Calculated properties

| Compound | System | Theory | Remark | Result |
|---|---|---|---|---|
| the gas-phase silylation TaCp(CO)4 + SiH4 → Ta(SiH3)(CO)4 + CpH | - | PW6B95-D3(BJ) on a saddle from the learned potential OrbMol-v2 | not checked against measurements; DFT didn't confirm this saddle | electronic energy of the singlet transition state relative to the separated reactants 332.2 kJ mol⁻¹ |
| gas-phase silylation reaction ReF6 + Si2H6 → Re(SiH3)F5 + SiH3F | - | PW6B95-D3(BJ) on a saddle from the learned potential OrbMol-v2 | not checked against measurements; DFT didn't confirm this saddle; strong spin-orbit coupling is left out | TS electronic energy relative to isolated reactants (doublet surface) 98.2 kJ mol⁻¹ |
| gas-phase reaction Zr(CH3O)3Cl + CH3OH → Zr(CH3O)4 + HCl | - | PBE0-D3(BJ) on a saddle from the learned potential OrbMol-v2 | not checked against measurements; DFT didn't confirm this saddle | electronic energy of the singlet transition state relative to the separated reactants 18.4 kJ mol⁻¹ |
| gas-phase formation of TiClF3 and TiCl3F from TiF4 and TiCl4 via ligand exchange | - | PW6B95-D3(BJ) on a saddle from the learned potential OrbMol-v2 | not checked against measurements; DFT didn't confirm this saddle | Eel(TS) − Eel(separated reactants) for singlet step 2 of 2 -15.4 kJ mol⁻¹ |
| the gas-phase abstraction In(CH3)3 + Br → In(CH2)(CH3)2 + HBr | - | ωB97M-V on a saddle from the learned potential OrbMol-v2 | not checked against measurements; DFT didn't confirm this saddle | TS electronic energy relative to isolated reactants (doublet surface) 33.1 kJ mol⁻¹ |
| the gas-phase oxidative addition RuH2(PF3)3 + NH3 → RuH3(NH2)(PF3)3 | - | ωB97M-V on a saddle from the learned potential OrbMol-v2 | not checked against measurements; DFT didn't confirm this saddle | transition-state electronic energy relative to the separated reactants, triplet path 302.4 kJ mol⁻¹ |
| gas-phase reaction RuCl3I + HI → RuCl2I2 + HCl | - | PW6B95-D3(BJ) on a saddle from the learned potential OrbMol-v2 | not checked against measurements; DFT didn't confirm this saddle; a ground state's spin is unsure | electronic energy of the singlet transition state relative to the separated reactants 28.7 kJ mol⁻¹ |
| gas-phase addition reaction between MoO2(acac)2 and NH3 that gives Mo(NH2O)(acac)2(OH) | acac: acetylacetonate | PBE0-D3(BJ) on a saddle from the learned potential OrbMol-v2 | not checked against measurements; DFT didn't confirm this saddle | Eel(TS) − Eel(separated reactants) for singlet step 2 of 2 250.1 kJ mol⁻¹ |
| protolysis reaction TiCl4(g) + CH3C(O)OH(g) → Ti(CH3C(O)O)Cl3(g) + HCl(g) | - | PW6B95-D3(BJ) on a saddle from the learned potential OrbMol-v2 | not checked against measurements; DFT didn't confirm this saddle | electronic energy of the singlet transition state relative to the separated reactants 9.6 kJ mol⁻¹ |
| oxidative addition NiCl2(g) + SiH2Cl2(g) → Ni(SiH2Cl)Cl3(g) | - | PW6B95-D3(BJ) on a saddle from the learned potential OrbMol-v2 | not checked against measurements; DFT didn't confirm this saddle | transition-state electronic energy relative to the separated reactants, triplet path 183.9 kJ mol⁻¹; transition-state electronic energy relative to the separated reactants (quintet path) 406.6 kJ/mol |
| the gas-phase oxidative addition RuH2(PF3)3 + SiH4 → RuH3(SiH3)(PF3)3 | - | PW6B95-D3(BJ) on a saddle from the learned potential OrbMol-v2 | not checked against measurements; DFT didn't confirm this saddle | Eel(TS) − Eel(separated reactants) for singlet step 2 of 2 -96.7 kJ mol⁻¹ |
| the gas-phase ligand exchange PtH2(CH3)Cp + AlH3 → PtH3Cp + AlH2(CH3) | - | PBE0-D3(BJ) on a saddle from the learned potential OrbMol-v2 | not checked against measurements; DFT didn't confirm this saddle | Eel(TS) − Eel(separated reactants) for singlet step 2 of 2 -33.5 kJ mol⁻¹ |
| gas-phase formation of RuF4I and SiH2FI from RuF5 and SiH2I2 via ligand exchange | - | PBE0-D3(BJ) on a saddle from the learned potential OrbMol-v2 | not checked against measurements; DFT didn't confirm this saddle | transition-state electronic energy relative to the separated reactants (quartet path, step 2 of 3) -62.0 kJ/mol |
| oxidative addition CoCl2(g) + CH4(g) → CoH(CH3)Cl2(g) | - | PW6B95-D3(BJ) on a saddle from the learned potential OrbMol-v2 | not checked against measurements; DFT didn't confirm this saddle | transition-state electronic energy relative to the separated reactants (quartet path) 310.4 kJ/mol |
| gas-phase silylation reaction RhCl3 + Si2Cl6 → Rh(SiCl3)Cl2 + SiCl4 | - | PBE0-D3(BJ) on a saddle from the learned potential OrbMol-v2 | not checked against measurements; DFT didn't confirm this saddle; a ground state's spin is unsure | electronic energy of the singlet transition state relative to the separated reactants 66.4 kJ mol⁻¹ |
| gas-phase abstraction SiH(N(CH3)2)3 + F → Si(N(CH3)2)3 + HF | - | PBE0-D3(BJ) on a saddle from the learned potential OrbMol-v2 | not checked against measurements; DFT didn't confirm this saddle | TS electronic energy relative to isolated reactants (doublet surface) -24.1 kJ mol⁻¹ |